{"formula": "gaseous Ni(PF3)", "case": "name: (trifluorophosphine)nickel", "xc": "binary-encounter-Bethe (BEB) theory on G0W0 levels//ωB97X-D3(BJ)", "remark": "not checked against measurements", "total electron impact ionisation cross-section at 50 eV [Å²]": 9.69, "total electron impact ionisation cross-section at 70 eV [Å²]": 11.0, "total electron impact ionisation cross-section at 100 eV [Å²]": 11.6, "total electron impact ionisation cross-section at 200 eV [Å²]": 10.7, "total electron impact ionisation cross-section at 500 eV [Å²]": 7.36, "total electron impact ionisation cross-section at 1000 eV [Å²]": 4.79}
{"formula": "gaseous SiMe(OMe)2", "case": "name: dimethoxo(methyl)silicon", "xc": "binary-encounter-Bethe (BEB) theory on G0W0 levels//ωB97X-D3(BJ)", "remark": "not checked against measurements", "total electron impact ionisation cross-section at 50 eV [Å²]": 14.9, "total electron impact ionisation cross-section at 70 eV [Å²]": 15.9, "total electron impact ionisation cross-section at 100 eV [Å²]": 15.6, "total electron impact ionisation cross-section at 200 eV [Å²]": 12.5, "total electron impact ionisation cross-section at 500 eV [Å²]": 7.41, "total electron impact ionisation cross-section at 1000 eV [Å²]": 4.51}
{"formula": "gaseous Ir(CO)3", "case": "name: tricarbonyliridium", "xc": "binary-encounter-Bethe (BEB) theory on G0W0 levels//ωB97X-D3(BJ)", "remark": "not checked against measurements", "total electron impact ionisation cross-section at 50 eV [Å²]": 14.4, "total electron impact ionisation cross-section at 70 eV [Å²]": 15.6, "total electron impact ionisation cross-section at 100 eV [Å²]": 15.5, "total electron impact ionisation cross-section at 200 eV [Å²]": 12.9, "total electron impact ionisation cross-section at 500 eV [Å²]": 7.93, "total electron impact ionisation cross-section at 1000 eV [Å²]": 4.89}
{"formula": "gaseous Co(iPr-amd)2", "case": "name: bis(N,N'-diisopropylacetamidinato)cobalt", "xc": "binary-encounter-Bethe (BEB) theory on G0W0 levels//ωB97X-D3(BJ)", "remark": "not checked against measurements", "total electron impact ionisation cross-section at 50 eV [Å²]": 56.0, "total electron impact ionisation cross-section at 70 eV [Å²]": 59.5, "total electron impact ionisation cross-section at 100 eV [Å²]": 58.3, "total electron impact ionisation cross-section at 200 eV [Å²]": 46.8, "total electron impact ionisation cross-section at 500 eV [Å²]": 27.9, "total electron impact ionisation cross-section at 1000 eV [Å²]": 17.0}
{"formula": "gaseous GaMe2(NiPr2)", "case": "name: (diisopropylamido)dimethylgallium", "xc": "binary-encounter-Bethe (BEB) theory on G0W0 levels//ωB97X-D3(BJ)", "remark": "not checked against measurements", "total electron impact ionisation cross-section at 50 eV [Å²]": 28.6, "total electron impact ionisation cross-section at 70 eV [Å²]": 30.1, "total electron impact ionisation cross-section at 100 eV [Å²]": 29.2, "total electron impact ionisation cross-section at 200 eV [Å²]": 23.2, "total electron impact ionisation cross-section at 500 eV [Å²]": 13.8, "total electron impact ionisation cross-section at 1000 eV [Å²]": 8.45}
{"formula": "gaseous Mo(C2H4)(CO)5", "case": "name: pentacarbonyl(ethylene)molybdenum", "xc": "binary-encounter-Bethe (BEB) theory on G0W0 levels//ωB97X-D3(BJ)", "remark": "not checked against measurements", "total electron impact ionisation cross-section at 50 eV [Å²]": 24.5, "total electron impact ionisation cross-section at 70 eV [Å²]": 26.6, "total electron impact ionisation cross-section at 100 eV [Å²]": 26.5, "total electron impact ionisation cross-section at 200 eV [Å²]": 21.9, "total electron impact ionisation cross-section at 500 eV [Å²]": 13.3, "total electron impact ionisation cross-section at 1000 eV [Å²]": 8.20}
{"formula": "gaseous V(NH2)", "case": "name: amidovanadium", "xc": "binary-encounter-Bethe (BEB) theory on G0W0 levels//ωB97X-D3(BJ)", "remark": "not checked against measurements", "total electron impact ionisation cross-section at 50 eV [Å²]": 8.16, "total electron impact ionisation cross-section at 70 eV [Å²]": 8.43, "total electron impact ionisation cross-section at 100 eV [Å²]": 8.18, "total electron impact ionisation cross-section at 200 eV [Å²]": 6.62, "total electron impact ionisation cross-section at 500 eV [Å²]": 4.00, "total electron impact ionisation cross-section at 1000 eV [Å²]": 2.46}
{"formula": "gaseous V(NEtMe)3", "case": "name: tris(ethylmethylamido)vanadium", "xc": "binary-encounter-Bethe (BEB) theory on G0W0 levels//ωB97X-D3(BJ)", "remark": "not checked against measurements", "total electron impact ionisation cross-section at 50 eV [Å²]": 38.4, "total electron impact ionisation cross-section at 70 eV [Å²]": 40.5, "total electron impact ionisation cross-section at 100 eV [Å²]": 39.3, "total electron impact ionisation cross-section at 200 eV [Å²]": 31.2, "total electron impact ionisation cross-section at 500 eV [Å²]": 18.3, "total electron impact ionisation cross-section at 1000 eV [Å²]": 11.1}
{"formula": "gaseous Mo(O2CH)", "case": "name: (formato)molybdenum", "xc": "binary-encounter-Bethe (BEB) theory on G0W0 levels//ωB97X-D3(BJ)", "remark": "not checked against measurements", "total electron impact ionisation cross-section at 50 eV [Å²]": 11.1, "total electron impact ionisation cross-section at 70 eV [Å²]": 11.8, "total electron impact ionisation cross-section at 100 eV [Å²]": 11.6, "total electron impact ionisation cross-section at 200 eV [Å²]": 9.53, "total electron impact ionisation cross-section at 500 eV [Å²]": 5.77, "total electron impact ionisation cross-section at 1000 eV [Å²]": 3.54}
{"formula": "gaseous Ni(Me-amd)2", "case": "name: bis(N,N'-dimethylacetamidinato)nickel", "xc": "binary-encounter-Bethe (BEB) theory on Hartree-Fock orbitals with an ωB97M-V threshold", "remark": "not checked against measurements; its ionization threshold is unsure", "total electron impact ionisation cross-section at 50 eV [Å²]": 27.5, "total electron impact ionisation cross-section at 70 eV [Å²]": 29.9, "total electron impact ionisation cross-section at 100 eV [Å²]": 29.9, "total electron impact ionisation cross-section at 200 eV [Å²]": 24.8, "total electron impact ionisation cross-section at 500 eV [Å²]": 15.2, "total electron impact ionisation cross-section at 1000 eV [Å²]": 9.41}
{"formula": "gaseous Nb(NtBu)", "case": "name: (tert-butylimido)niobium", "xc": "binary-encounter-Bethe (BEB) theory on G0W0 levels//ωB97X-D3(BJ)", "remark": "not checked against measurements", "total electron impact ionisation cross-section at 50 eV [Å²]": 21.5, "total electron impact ionisation cross-section at 70 eV [Å²]": 22.0, "total electron impact ionisation cross-section at 100 eV [Å²]": 21.0, "total electron impact ionisation cross-section at 200 eV [Å²]": 16.2, "total electron impact ionisation cross-section at 500 eV [Å²]": 9.34, "total electron impact ionisation cross-section at 1000 eV [Å²]": 5.62}
{"formula": "gaseous Hf(NEt2)3", "case": "name: tris(diethylamido)hafnium", "xc": "binary-encounter-Bethe (BEB) theory on G0W0 levels//ωB97X-D3(BJ)", "remark": "not checked against measurements", "total electron impact ionisation cross-section at 50 eV [Å²]": 48.1, "total electron impact ionisation cross-section at 70 eV [Å²]": 50.2, "total electron impact ionisation cross-section at 100 eV [Å²]": 48.4, "total electron impact ionisation cross-section at 200 eV [Å²]": 37.9, "total electron impact ionisation cross-section at 500 eV [Å²]": 22.0, "total electron impact ionisation cross-section at 1000 eV [Å²]": 13.3}
{"formula": "gaseous CoCp(SMe2)", "case": "name: (cyclopentadienyl)(dimethyl sulfide)cobalt", "xc": "binary-encounter-Bethe (BEB) theory on Hartree-Fock orbitals with an ωB97M-V threshold", "remark": "not checked against measurements", "total electron impact ionisation cross-section at 50 eV [Å²]": 22.0, "total electron impact ionisation cross-section at 70 eV [Å²]": 23.6, "total electron impact ionisation cross-section at 100 eV [Å²]": 23.3, "total electron impact ionisation cross-section at 200 eV [Å²]": 19.1, "total electron impact ionisation cross-section at 500 eV [Å²]": 11.6, "total electron impact ionisation cross-section at 1000 eV [Å²]": 7.18}